First-principles data

Task: estimate the LDA (VWN) result for HfSnZr2S8 (P2/m) (remark: doubtful: it includes the strain energy of another functional's geometry).
Answer: alloy formation enthalpy from the P2/m parent compounds HfZrS4 and SnZrS4 17.45 meV atom⁻¹